Computed values

GGA-PBEsol gives NiPtCo2Cu2 (P4/mmm) (biaxially strained by -1% in the (001) plane) a volume per atom of 11.5 Å³ per atom. DFT-LDA gives LaFBr2 (P6_3/mmc) a volume per atom of 25.0 Å³ per atom. Stillinger-Weber (force field) predicts that Zn3CdSe2Te2 (Pm) (biaxially strained by -2.4% in the (010) plane) has a volume per atom of 26.1 Å³ per atom. Stillinger-Weber (force field) gives Zn4SeS2Te (I-4) (biaxially strained by -2% in the (100) plane) a volume per atom of 22.4 Å³ per atom.